Formula; Space group; System; Functional; Result
Li2Ba2BeSi5O14; P2; -; r2SCAN meta-GGA; "ρ 3.75 g cm⁻³; E_coh 6.12 eV per atom"
CaNb2O4; Pmc21, No. 26; species: O2; r2SCAN meta-GGA; "energy release (−ΔE) on reactive uptake of O2 7.65 eV per molecule; first-step O2 uptake by mass 11.0 %"
Li2O5V2Zr; C2/m, No. 12; -; r2SCAN meta-GGA; calculated energy gap 1.55 eV
WIBr2; Amm2; -; HSE06+D3; formation energy from the elements -0.30 eV per atom
Hg2La; P6/mmm, No. 191; -; r2SCAN meta-GGA; magnetization M 0.08 μB/atom
BaCu2O2; P-3m1, No. 164; -; r2SCAN meta-GGA; magnetization M 0.00 μB/atom
CdF2MnO; Cmcm, No. 63; -; r²SCAN+U; atomic volume 12.3 Å3/atom
BaCu2Te2; Pnma, No. 62; -; r²SCAN+rVV10; atomic volume 25.3 Å3/atom